Relaxed structures from a DFT study of these cases:
- an N vacancy with added H and F near the interface of Al2O3 on GaN(0001)
- an N vacancy near the interface of Al2O3 on GaN(0001)

They can include metastable forms and reference structures, such as a clean host or a free molecule. Learned potentials proposed many of the starting structures, and made any amorphous part.

A periodic cell (Al52FGa75H5N74O79, charge +3), relaxed in r2SCAN:
286
Lattice="11.4785 0 0 -0.4415 11.47 0 -0.3313 -0.3754 23.6772" pbc="T T T"
N 7.862 5.494 0.038
N 0.799 10.081 0.045
N 8.74 2.455 0.112
N 2.527 4.002 0.065
N 10.955 4.781 0.142
N 6.541 0.167 0.229
N 0.337 1.683 0.19
N 4.752 6.262 0.178
N 6.965 8.552 0.152
N 3.904 9.355 0.195
N 1.685 7.055 0.262
N 10.047 7.83 0.3
N 9.161 10.89 0.288
Ga 5.162 1.478 0.659
Ga 2.16 2.192 0.686
Ga 7.355 3.734 0.669
Ga 4.315 4.458 0.736
Ga 2.548 10.624 0.739
Ga 8.3 0.728 0.846
Ga 10.475 2.999 0.768
Ga 1.232 5.235 0.799
Ga 9.573 6.001 0.802
Ga 6.561 6.748 0.768
Ga 3.482 7.565 0.822
Ga 0.345 8.351 0.835
Ga 5.671 9.824 0.819
Ga 10.97 11.334 0.795
Ga 8.684 9.086 0.88
N 5.189 1.433 2.659
N 2.114 2.192 2.666
N 10.502 2.961 2.723
N 7.399 3.722 2.676
N 4.312 4.478 2.708
N 6.537 6.781 2.734
N 2.544 10.616 2.709
N 10.955 11.368 2.742
N 8.289 0.684 2.778
N 1.231 5.254 2.755
N 9.611 6.007 2.757
N 3.439 7.553 2.771
N 0.356 8.32 2.782
N 8.723 9.086 2.809
N 5.653 9.847 2.761
Ga 3.437 0.93 3.324
Ga 0.357 1.69 3.344
Ga 5.645 3.203 3.317
Ga 2.558 3.96 3.337
Ga 4.773 6.257 3.335
Ga 6.51 0.178 3.354
Ga 8.725 2.475 3.359
Ga 10.936 4.737 3.364
Ga 7.84 5.488 3.352
Ga 1.675 7.034 3.384
Ga 10.051 7.795 3.371
Ga 6.958 8.561 3.396
Ga 3.877 9.356 3.35
Ga 0.799 10.111 3.382
Ga 9.179 10.877 3.387
N 6.521 0.169 5.314
N 3.43 0.921 5.298
N 0.349 1.681 5.316
N 8.738 2.453 5.328
N 5.648 3.208 5.291
N 2.552 3.958 5.313
N 10.932 4.73 5.336
N 7.852 5.5 5.318
N 4.775 6.268 5.305
N 10.051 7.793 5.338
N 3.877 9.351 5.318
N 0.787 10.102 5.341
N 9.184 10.865 5.349
N 1.667 7.026 5.382
N 6.968 8.574 5.353
Ga 8.287 0.666 5.948
Ga 5.192 1.433 5.929
Ga 7.408 3.72 5.94
Ga 4.327 4.479 5.904
Ga 1.218 5.204 5.915
Ga 9.607 6.009 5.95
Ga 6.542 6.781 5.939
Ga 3.476 7.561 5.883
Ga 0.317 8.332 5.922
Ga 5.646 9.863 5.946
Ga 2.551 10.618 5.946
Ga 11.385 -0.093 5.97
Ga 2.108 2.175 5.952
Ga 10.502 2.94 5.956
Ga 8.74 9.081 5.965
N -0.077 -0.118 7.943
N 8.292 0.646 7.916
N 5.179 1.431 7.889
N 2.099 2.176 7.932
N 10.515 2.932 7.934
N 7.415 3.722 7.907
N 4.322 4.495 7.866
N 9.609 6.009 7.924
N 6.547 6.799 7.903
N 3.456 7.559 7.887
N 0.335 8.304 7.939
N 8.768 9.067 7.939
N 5.638 9.867 7.911
N 2.538 10.606 7.913
N 1.212 5.215 7.957
Ga 1.682 7.022 8.156
Ga 8.733 2.427 8.524
Ga 5.639 3.207 8.491
Ga 2.593 3.945 8.503
Ga 10.883 4.72 8.548
Ga 7.842 5.506 8.547
Ga 4.786 6.27 8.466
Ga 6.976 8.602 8.512
Ga 3.874 9.359 8.508
Ga 6.513 0.192 8.55
Ga 3.435 0.91 8.553
Ga 0.343 1.65 8.594
Ga 10.056 7.767 8.576
Ga 0.799 10.082 8.569
Ga 9.19 10.863 8.566
N 5.623 3.23 10.43
N 4.79 6.294 10.408
N 6.48 0.254 10.517
N 3.411 0.89 10.521
N 8.731 2.426 10.47
N 2.621 3.953 10.481
N 10.851 4.718 10.546
N 7.823 5.509 10.529
N 6.978 8.651 10.463
N 3.851 9.369 10.463
N 9.214 10.863 10.526
N 0.336 1.613 10.604
N 10.083 7.723 10.579
N 0.82 10.011 10.56
F 1.679 6.96 10.692
Ga 7.386 3.687 11.039
Ga 1.162 4.966 11.024
Ga 10.445 2.872 11.147
Ga 4.394 4.53 11.076
Ga 6.554 6.844 11.091
Ga 8.739 9.112 11.114
Ga 5.653 9.946 11.091
Ga 8.274 0.657 11.19
Ga 5.13 1.513 11.186
Ga 2.126 2.147 11.156
Ga 3.752 7.652 11.152
Ga 2.554 10.602 11.21
Ga 9.524 5.982 11.306
Ga 0.201 8.398 11.292
Ga -0.535 11.278 11.29
H 8.333 0.571 12.723
O 1.114 4.922 12.837
O 7.301 3.314 12.854
O 4.834 4.786 12.894
O 6.578 7.382 12.854
O 3.863 7.503 12.937
O 9.071 8.943 12.944
O 5.274 10.013 12.887
O 4.666 1.983 12.968
O 1.832 2.343 12.977
O 10.393 2.951 13.081
O 0.633 7.76 13.122
O -0.277 10.602 13.076
O 2.509 10.732 13.079
O 9.098 6.147 13.154
Al 8.129 7.646 13.719
H 1.054 8.474 13.677
Al 5.619 3.307 13.758
Al 0.538 3.431 13.788
Al 8.704 2.906 13.904
Al 4.118 6.034 13.937
Al 5.307 8.429 13.867
Al 0.955 6.188 14.022
Al 4.099 10.932 14.007
Al 10.355 9.34 14.231
Al 1.115 11.095 14.315
Al 2.977 2.323 14.383
O 8.644 1.345 14.773
O 2.529 6.096 14.775
O -0.238 5.191 14.874
O 6.957 8.655 14.865
O 5.55 0.521 15.01
O 4.156 3.597 14.974
Al 9.396 5.746 14.953
O 4.268 9.455 15.012
O 3.105 0.642 15.121
O 5.104 6.879 15.084
O 9.66 7.7 15.087
O 0.654 9.473 15.135
O 0.419 0.708 15.201
O 6.681 3.002 15.215
O 8.97 4.049 15.16
O 1.466 3.037 15.273
O 9.349 10.345 15.304
Al 10.136 0.591 15.433
Al 7.027 1.207 15.627
O 7.562 5.999 15.621
Al 7.876 9.685 16.009
Al 6.504 7.334 16.165
Al 7.461 4.266 16.272
Al 4.528 0.86 16.53
Al 2.524 6.525 16.5
Al 0.708 2.045 16.645
O 7.194 11.134 16.611
Al 4.333 3.958 16.72
Al -0.084 5.193 16.695
O 0.779 6.734 16.711
Al 4.108 9.208 16.714
O 10.369 1.644 16.799
O 2.664 8.236 16.794
O 9.77 5.874 16.915
Al 0.943 8.872 16.853
Al 9.575 7.642 17.072
O 7.933 8.287 17.095
O 6.15 1.512 17.229
O 3.793 2.364 17.26
O 5.917 4.561 17.337
O 3.2 5.2 17.411
O 5.342 8.074 17.373
O 10.718 8.939 17.412
O 0.244 3.685 17.482
O 4.015 10.796 17.493
O 8.516 3.881 17.747
Al 9.502 2.489 18.046
Al 7.106 0.421 18.133
O 1.543 1.391 18.103
O 1.521 9.792 18.412
Al 9.053 5.389 18.714
O 8.504 1.203 18.754
Al 3.308 2.315 18.976
O 9.667 7.216 18.978
Al 5.074 7.691 19.094
Al 10.296 9.375 19.105
Al 1.563 -0.049 19.158
Al 5.887 4.648 19.191
O 5.916 10.824 19.299
O -0.615 11.074 19.273
Al 0.341 3.514 19.369
O 2.169 3.673 19.4
O 10.725 4.996 19.375
Al 2.927 5.33 19.394
O 4.642 6.018 19.399
O 1.647 6.647 19.392
O 3.74 8.828 19.414
O 8.696 10.151 19.353
Al 4.111 10.661 19.412
O 10.573 2.255 19.45
O 3.396 0.59 19.597
O 4.824 3.264 19.644
Al 1.933 8.452 19.643
Al 9.887 0.544 19.688
O 7.528 5.214 19.701
Al -0.22 6.685 19.831
O 6.51 8.116 19.942
Al 7.134 9.706 19.882
O 0.093 8.507 20.064
O 1.588 -0.309 21.116
O 6.741 2.084 21.326
O 0.525 3.653 21.297
O 3.035 5.167 21.305
O 3.973 10.613 21.341
O 9.348 0.651 21.412
O 3.411 2.285 21.54
Al 5.246 2.934 21.548
O 5.798 4.771 21.524
O 2.03 8.623 21.465
O 8.965 3.864 21.575
O 10.762 6.311 21.55
O 7.26 9.767 21.648
Al 3.155 0.454 21.678
Al 7.597 5.134 21.653
O 8.019 6.922 21.727
O 4.83 7.642 21.732
O 10.037 9.268 21.749
Al 2.235 3.649 21.839
Al 0.478 9.586 21.777
Al 8.348 2.14 21.904
Al 10.603 4.517 21.947
Al 6.635 8.078 21.891
Al 4.479 5.899 21.996
Al 3.653 8.991 22.018
Al 8.781 10.492 22.146
Al 9.622 7.532 22.151
H -0.022 1.286 22.845
H 6.25 -0.241 22.885
H 1.357 6.708 22.918
N 3.091 0.507 23.648
N 5.265 2.859 23.643

A periodic cell (Al52FGa75H5N74O79, charge +3), relaxed in r2SCAN:
286
Lattice="11.4785 0 0 -0.4415 11.47 0 -0.3313 -0.3754 23.6772" pbc="T T T"
N 7.86 5.497 0.039
N 0.796 10.087 0.044
N 8.743 2.458 0.116
N 2.528 4.013 0.076
N 10.956 4.786 0.132
N 6.541 0.174 0.23
N 0.338 1.69 0.191
N 4.745 6.267 0.175
N 6.962 8.554 0.15
N 3.901 9.362 0.192
N 1.682 7.064 0.266
N 10.045 7.834 0.307
N 9.157 10.891 0.291
Ga 5.163 1.485 0.665
Ga 2.159 2.199 0.692
Ga 7.359 3.738 0.672
Ga 4.314 4.468 0.746
Ga 2.546 10.632 0.738
Ga 8.301 0.733 0.85
Ga 10.477 3.007 0.768
Ga 1.225 5.245 0.803
Ga 9.574 6.003 0.801
Ga 6.558 6.752 0.767
Ga 3.479 7.574 0.824
Ga 0.342 8.359 0.84
Ga 5.67 9.83 0.817
Ga 10.968 11.341 0.794
Ga 8.681 9.088 0.885
N 5.188 1.445 2.661
N 2.113 2.205 2.671
N 10.504 2.974 2.725
N 7.399 3.732 2.677
N 4.311 4.49 2.714
N 6.535 6.791 2.733
N 2.543 10.628 2.707
N 10.954 11.38 2.741
N 8.291 0.694 2.781
N 1.229 5.267 2.759
N 9.612 6.016 2.756
N 3.438 7.565 2.772
N 0.356 8.332 2.786
N 8.722 9.096 2.811
N 5.652 9.858 2.76
Ga 3.436 0.942 3.327
Ga 0.355 1.7 3.349
Ga 5.646 3.215 3.32
Ga 2.555 3.973 3.342
Ga 4.773 6.271 3.339
Ga 6.511 0.189 3.354
Ga 8.728 2.486 3.361
Ga 10.936 4.749 3.372
Ga 7.841 5.5 3.353
Ga 1.674 7.046 3.389
Ga 10.05 7.805 3.373
Ga 6.957 8.572 3.396
Ga 3.874 9.369 3.351
Ga 0.798 10.124 3.385
Ga 9.181 10.887 3.39
N 6.522 0.186 5.313
N 3.427 0.937 5.3
N 0.349 1.696 5.322
N 8.742 2.471 5.328
N 5.648 3.225 5.293
N 2.55 3.976 5.32
N 10.934 4.747 5.346
N 7.854 5.518 5.317
N 4.775 6.286 5.308
N 10.051 7.808 5.338
N 3.874 9.37 5.318
N 0.786 10.119 5.341
N 1.667 7.043 5.389
N 6.969 8.59 5.351
N 9.188 10.88 5.351
Ga 8.291 0.682 5.945
Ga 5.19 1.448 5.929
Ga 7.41 3.738 5.937
Ga 4.326 4.497 5.905
Ga 1.218 5.223 5.923
Ga 6.544 6.798 5.938
Ga 3.477 7.581 5.886
Ga 0.314 8.351 5.926
Ga 5.646 9.879 5.941
Ga 11.389 -0.078 5.983
Ga 2.107 2.192 5.957
Ga 10.504 2.956 5.965
Ga 9.608 6.028 5.958
Ga 8.742 9.097 5.969
Ga 2.547 10.636 5.955
N 8.298 0.668 7.909
N 5.175 1.451 7.886
N 2.098 2.203 7.936
N 10.521 2.953 7.947
N 7.418 3.744 7.9
N 4.32 4.518 7.868
N 9.611 6.033 7.932
N 6.548 6.82 7.899
N 3.458 7.585 7.892
N 0.333 8.325 7.932
N 8.774 9.088 7.939
N 5.64 9.886 7.902
N 2.529 10.629 7.921
N -0.068 -0.1 7.957
N 1.212 5.241 7.985
Ga 1.682 7.055 8.154
Ga 6.518 0.211 8.534
Ga 8.732 2.449 8.521
Ga 5.643 3.228 8.48
Ga 2.596 3.965 8.51
Ga 7.842 5.528 8.546
Ga 4.789 6.295 8.463
Ga 6.982 8.625 8.507
Ga 3.875 9.391 8.508
Ga 3.428 0.933 8.561
Ga 0.351 1.668 8.611
Ga 10.875 4.743 8.557
Ga 10.065 7.792 8.602
Ga 0.796 10.085 8.605
Ga 9.194 10.884 8.568
N 5.626 3.254 10.414
N 4.793 6.324 10.406
N 6.49 0.274 10.488
N 3.396 0.929 10.526
N 8.73 2.458 10.464
N 2.612 3.997 10.505
N 7.82 5.534 10.522
N 6.98 8.679 10.455
N 3.855 9.416 10.461
N 9.217 10.894 10.526
N 0.349 1.642 10.628
N 10.848 4.753 10.585
N 10.089 7.758 10.581
N 0.812 9.995 10.587
F 1.72 6.98 10.756
Ga 7.385 3.716 11.041
Ga 1.157 5.064 10.95
Ga 10.443 2.89 11.146
Ga 4.41 4.556 11.054
Ga 6.559 6.878 11.083
Ga 3.748 7.693 11.129
Ga 8.745 9.137 11.109
Ga 5.66 9.976 11.076
Ga 8.275 0.683 11.175
Ga 5.145 1.524 11.159
Ga 2.128 2.191 11.201
Ga 2.536 10.632 11.215
Ga -0.083 -0.178 11.291
Ga 9.509 6.035 11.315
Ga 0.146 8.443 11.497
H 8.31 0.615 12.707
O 6.592 7.409 12.85
O 4.744 1.919 12.933
O 7.276 3.345 12.854
O 4.771 4.768 12.903
O 1.244 5.052 12.862
O 3.941 7.579 12.907
O 9.106 8.955 12.93
O 5.331 10.059 12.885
O 1.828 2.521 13.032
H 2.167 4.804 13.03
O 10.348 2.952 13.068
O -0.231 10.615 13.057
O 2.541 10.832 13.081
O 9.012 6.127 13.151
O 0.262 7.796 13.254
Al 8.157 7.682 13.692
Al 5.589 3.264 13.757
Al 8.654 2.881 13.901
Al 0.41 3.474 13.87
Al 4.195 6.124 13.887
Al 5.355 8.482 13.858
Al 4.136 10.955 13.965
Al 10.547 9.203 14.171
Al 0.85 6.442 14.285
Al 1.126 11.134 14.303
Al 2.856 2.373 14.519
O 8.627 1.306 14.748
O -0.316 5.061 14.704
O 2.599 6.112 14.655
Al 9.325 5.709 14.929
O 6.998 8.659 14.865
O 5.517 0.516 15.034
O 4.14 3.541 14.994
O 4.269 9.468 14.995
O 0.391 0.821 15.092
O 5.139 6.914 15.09
O 9.667 7.623 15.096
O 3.036 0.71 15.189
O 6.67 2.971 15.212
O 8.945 4.004 15.178
O 0.698 9.645 15.241
O 9.45 10.268 15.262
Al 10.132 0.536 15.372
O 1.384 3.13 15.361
Al 7.017 1.172 15.625
O 7.56 5.96 15.699
Al 7.964 9.673 15.987
Al 6.543 7.351 16.176
Al 7.443 4.22 16.303
O 0.804 6.559 16.25
Al 2.567 6.521 16.396
Al 4.499 0.857 16.541
Al -0.086 5.038 16.538
O 7.233 11.109 16.587
Al 0.643 1.989 16.658
Al 4.327 3.945 16.729
Al 4.096 9.192 16.693
O 10.333 1.525 16.806
O 2.61 8.224 16.824
O 9.848 5.82 16.913
Al 1.007 9.13 16.892
Al 9.626 7.592 17.04
O 7.989 8.28 17.087
O 6.147 1.469 17.233
O 3.79 2.364 17.303
O 5.906 4.519 17.358
O 3.19 5.212 17.368
O 5.346 8.079 17.368
O 10.815 8.843 17.442
O 0.113 3.615 17.505
O 3.979 10.775 17.484
O 8.52 3.845 17.759
Al 9.524 2.454 18.042
Al 7.123 0.382 18.117
O 1.495 1.353 18.088
O 1.559 9.856 18.471
Al 9.07 5.35 18.711
O 8.495 1.185 18.765
Al 3.354 2.337 19.029
O 9.675 7.183 18.968
Al 5.067 7.682 19.085
Al 10.283 9.327 19.109
Al 1.539 -0.017 19.21
Al 5.89 4.646 19.204
O 1.609 6.643 19.311
O 8.683 10.117 19.331
O 5.901 10.792 19.276
O -0.628 11.029 19.291
Al 0.325 3.483 19.39
O 2.156 3.675 19.357
Al 2.904 5.337 19.36
O 4.625 6.008 19.379
O 3.73 8.808 19.413
Al 4.087 10.652 19.396
O 10.574 2.209 19.471
O 10.706 4.956 19.454
O 3.39 0.608 19.61
Al 1.924 8.443 19.641
Al 9.872 0.509 19.69
O 4.84 3.264 19.674
O 7.534 5.204 19.7
Al -0.233 6.667 19.836
O 6.504 8.091 19.939
Al 7.121 9.684 19.873
O 0.094 8.493 20.072
O 1.577 -0.293 21.135
O 6.738 2.08 21.346
O 0.535 3.628 21.306
O 3.015 5.18 21.285
O 3.96 10.611 21.33
O 9.334 0.632 21.413
O 3.404 2.3 21.535
O 5.793 4.783 21.524
O 2.025 8.617 21.46
Al 5.253 2.941 21.571
O 8.962 3.857 21.581
O 10.776 6.32 21.567
O 7.251 9.757 21.638
Al 3.156 0.461 21.683
Al 7.599 5.133 21.654
O 8.023 6.92 21.728
O 4.824 7.641 21.731
O 10.029 9.264 21.747
Al 0.47 9.586 21.777
Al 8.35 2.133 21.906
Al 2.234 3.661 21.861
Al 10.605 4.515 21.926
Al 6.632 8.069 21.891
Al 4.464 5.902 21.991
Al 3.649 8.991 22.015
Al 9.623 7.53 22.161
Al 8.768 10.481 22.151
H -0.018 1.294 22.846
H 6.25 -0.229 22.886
H 1.349 6.717 22.923
N 3.093 0.517 23.649
N 5.263 2.868 23.648

A periodic cell (Al52FGa75H5N74O79, charge +3), relaxed in r2SCAN:
286
Lattice="11.4785 0 0 -0.4415 11.47 0 -0.3313 -0.3754 23.6772" pbc="T T T"
N 7.856 5.497 0.038
N 0.793 10.088 0.044
N 8.737 2.461 0.106
N 2.522 4.011 0.091
N 10.955 4.79 0.146
N 6.963 8.556 0.148
N 6.54 0.177 0.223
N 0.336 1.69 0.177
N 4.749 6.268 0.173
N 3.906 9.364 0.191
N 1.683 7.063 0.286
N 10.043 7.838 0.301
N 9.153 10.895 0.281
Ga 5.161 1.484 0.656
Ga 2.158 2.188 0.674
Ga 10.47 3.002 0.747
Ga 7.354 3.737 0.66
Ga 4.322 4.465 0.724
Ga 2.546 10.632 0.722
Ga 8.298 0.736 0.837
Ga 1.225 5.242 0.806
Ga 9.563 6.009 0.783
Ga 6.56 6.755 0.755
Ga 3.49 7.578 0.806
Ga 0.335 8.366 0.825
Ga 5.676 9.835 0.804
Ga 10.961 11.343 0.777
Ga 8.678 9.096 0.87
N 5.189 1.443 2.66
N 2.111 2.193 2.659
N 10.5 2.966 2.71
N 7.403 3.731 2.675
N 4.325 4.486 2.699
N 9.6 6.021 2.742
N 6.54 6.794 2.724
N 5.66 9.864 2.748
N 2.543 10.631 2.694
N 10.948 11.388 2.728
N 8.29 0.696 2.773
N 1.232 5.273 2.813
N 3.449 7.571 2.774
N 0.349 8.342 2.79
N 8.718 9.103 2.8
Ga 3.442 0.938 3.324
Ga 0.353 1.7 3.342
Ga 5.656 3.207 3.317
Ga 2.59 3.941 3.294
Ga 10.893 4.739 3.325
Ga 7.833 5.497 3.348
Ga 4.787 6.262 3.317
Ga 1.685 7.089 3.336
Ga 3.885 9.39 3.33
Ga 6.515 0.191 3.351
Ga 8.724 2.481 3.358
Ga 10.031 7.807 3.352
Ga 6.955 8.575 3.388
Ga 0.798 10.148 3.364
Ga 9.178 10.891 3.383
N 6.528 0.191 5.311
N 3.43 0.94 5.298
N 0.35 1.706 5.315
N 8.748 2.47 5.327
N 5.653 3.22 5.291
N 2.575 3.957 5.301
N 10.917 4.744 5.33
N 7.86 5.509 5.313
N 4.797 6.266 5.28
N 10.022 7.804 5.311
N 6.959 8.588 5.344
N 3.885 9.395 5.289
N 0.786 10.149 5.315
N 9.188 10.881 5.345
Ga 1.226 5.22 5.547
N 1.676 7.072 5.477
Ga 3.575 7.607 5.843
Ga 5.194 1.445 5.939
Ga 7.415 3.731 5.947
Ga 4.347 4.492 5.914
Ga 6.559 6.791 5.942
Ga 0.239 8.423 5.884
Ga 5.654 9.891 5.948
Ga 11.381 -0.063 5.988
Ga 8.292 0.683 5.954
Ga 2.105 2.177 5.968
Ga 10.504 2.947 5.978
Ga 9.599 6.032 5.965
Ga 8.723 9.103 5.969
Ga 2.55 10.639 5.956
Ga 1.696 7.122 7.751
N 3.5 7.587 7.826
N 8.297 0.658 7.914
N 5.175 1.442 7.893
N 2.095 2.19 7.937
N 10.526 2.947 7.947
N 7.423 3.732 7.905
N 4.321 4.503 7.865
N 9.609 6.018 7.924
N 6.543 6.805 7.895
N 0.3 8.35 7.869
N 8.768 9.077 7.929
N 5.638 9.88 7.902
N 2.53 10.613 7.914
N -0.071 -0.1 7.953
N 1.233 5.304 8.242
Ga 8.733 2.432 8.545
Ga 5.652 3.215 8.504
Ga 4.781 6.282 8.478
Ga 6.976 8.612 8.515
Ga 3.875 9.373 8.52
Ga 6.516 0.199 8.555
Ga 3.433 0.911 8.579
Ga 0.348 1.657 8.641
Ga 2.639 3.909 8.562
Ga 10.82 4.716 8.617
Ga 7.834 5.518 8.562
Ga 10.062 7.781 8.597
Ga 0.793 10.08 8.607
Ga 9.193 10.869 8.579
H 1.353 5.681 9.187
N 5.628 3.242 10.428
N 4.772 6.298 10.406
N 6.482 0.245 10.506
N 3.404 0.893 10.534
N 8.735 2.431 10.482
N 2.618 3.948 10.528
N 7.822 5.518 10.527
N 6.974 8.653 10.451
N 3.842 9.363 10.463
N 9.215 10.867 10.528
N 0.346 1.618 10.639
N 10.854 4.719 10.595
N 10.082 7.73 10.558
N 0.808 9.977 10.576
F 1.714 6.952 10.853
Ga 7.391 3.699 11.06
Ga 4.399 4.534 11.108
Ga 6.538 6.85 11.091
Ga 8.74 9.106 11.116
Ga 5.646 9.935 11.088
Ga 8.273 0.652 11.194
Ga 5.145 1.512 11.186
Ga 2.136 2.142 11.241
Ga 10.444 2.868 11.197
Ga 1.161 4.942 11.157
Ga 3.694 7.639 11.156
Ga 2.537 10.593 11.227
Ga 9.518 6.009 11.335
Ga -0.527 11.266 11.313
Ga 0.166 8.39 11.436
H 8.313 0.572 12.724
O 6.574 7.388 12.843
O 4.735 1.969 12.94
O 7.307 3.342 12.87
O 4.802 4.793 12.919
O 1.124 5.003 12.929
O 3.861 7.499 12.933
O 9.084 8.924 12.928
O 5.289 9.991 12.884
O 1.82 2.437 13.047
O 10.384 2.988 13.108
O -0.243 10.624 13.074
O 2.534 10.798 13.086
O 9.032 6.115 13.164
O 0.234 7.805 13.201
Al 8.13 7.655 13.703
Al 5.605 3.304 13.765
Al 8.697 2.899 13.925
Al 0.49 3.55 13.875
Al 5.301 8.398 13.862
Al 4.05 6.043 13.963
Al 0.849 6.361 14.041
Al 4.125 10.908 13.985
Al 10.535 9.181 14.167
Al 1.121 11.099 14.326
Al 2.876 2.369 14.508
O 8.651 1.317 14.755
O 2.458 6.18 14.791
O -0.283 5.187 14.869
O 6.964 8.628 14.865
O 5.545 0.488 15.006
O 4.126 3.607 14.988
Al 9.343 5.728 14.965
O 4.251 9.431 15.002
O 5.096 6.867 15.078
O 9.653 7.631 15.116
O 3.077 0.691 15.176
O 0.415 0.759 15.169
O 6.669 2.977 15.22
O 8.969 4.016 15.205
O 0.682 9.582 15.241
O 9.421 10.253 15.234
Al 10.141 0.51 15.395
O 1.404 3.096 15.37
Al 7.031 1.169 15.609
O 7.534 5.954 15.653
Al 7.943 9.65 15.973
Al 6.505 7.321 16.163
Al 7.45 4.227 16.305
Al 4.518 0.842 16.517
Al 2.445 6.514 16.534
O 7.245 11.104 16.582
Al 0.643 1.985 16.659
Al 4.325 3.963 16.732
Al -0.143 5.112 16.685
Al 4.08 9.176 16.699
O 10.337 1.493 16.835
O 0.732 6.605 16.802
O 2.611 8.227 16.862
Al 0.96 9.034 16.905
O 9.731 5.837 16.968
Al 9.604 7.619 17.071
O 7.954 8.271 17.096
O 6.15 1.46 17.214
O 3.799 2.361 17.263
O 5.907 4.535 17.36
O 3.199 5.204 17.426
O 5.329 8.059 17.37
O 0.062 3.594 17.517
O 10.74 8.921 17.45
O 3.986 10.771 17.482
O 8.498 3.835 17.783
Al 9.535 2.464 18.041
Al 7.132 0.383 18.104
O 1.527 1.391 18.126
O 1.542 9.839 18.474
Al 9.048 5.365 18.72
O 8.492 1.193 18.767
Al 3.275 2.311 18.957
O 9.682 7.218 19.013
Al 5.067 7.68 19.086
Al 10.273 9.335 19.134
Al 1.537 -0.031 19.21
Al 5.877 4.638 19.197
O 5.904 10.805 19.272
O -0.629 11.042 19.315
Al 0.308 3.482 19.398
O 2.133 3.672 19.384
O 10.705 4.972 19.449
Al 2.917 5.32 19.391
O 4.635 6.012 19.427
O 1.653 6.643 19.431
O 3.743 8.82 19.442
O 8.681 10.136 19.371
Al 4.096 10.66 19.387
O 10.559 2.215 19.496
O 3.391 0.605 19.617
Al 9.864 0.517 19.691
O 4.793 3.269 19.658
O 7.518 5.21 19.711
Al 1.938 8.446 19.657
Al -0.209 6.676 19.838
O 6.502 8.097 19.945
Al 7.112 9.693 19.874
O 0.104 8.507 20.09
O 1.58 -0.29 21.145
O 6.728 2.089 21.336
O 0.523 3.626 21.326
O 3.025 5.155 21.315
O 3.978 10.624 21.34
O 9.326 0.642 21.42
Al 5.231 2.937 21.536
O 5.792 4.768 21.536
O 2.033 8.634 21.482
O 3.403 2.293 21.57
O 8.96 3.865 21.589
Al 7.591 5.131 21.642
O 10.783 6.321 21.576
O 7.236 9.762 21.645
Al 3.163 0.462 21.669
O 8.019 6.918 21.734
O 4.829 7.642 21.747
O 10.023 9.267 21.751
Al 0.472 9.587 21.765
Al 8.342 2.138 21.89
Al 2.228 3.647 21.858
Al 10.602 4.524 21.929
Al 6.631 8.07 21.882
Al 4.472 5.899 21.978
Al 3.661 9.001 22.004
Al 9.622 7.532 22.145
Al 8.76 10.485 22.135
H -0.02 1.294 22.832
H 6.246 -0.226 22.878
H 1.345 6.704 22.941
N 3.093 0.513 23.649
N 5.265 2.862 23.649
